Simulation summary

| compound | system | theory | shortest bond length from Mn to the ligand's carboxyl O [Å] | longest bond length from Mn to the ligand's carboxyl O [Å] | bond length from Mn to hydroxide [Å] | shortest bond length from Mn to water [Å] | longest bond length from Mn to water [Å] |
|---|---|---|---|---|---|---|---|
| aqueous-phase [Mn(C2O4)(OH)(H2O)3]− | octahedral, sextet, ligand bound by 2 carboxyl O; ligand, in any protonation state: oxalate | B3LYP-D4/C-PCM with no outer waters | 2.187 | 2.197 | 2.022 | 2.304 | 2.326 |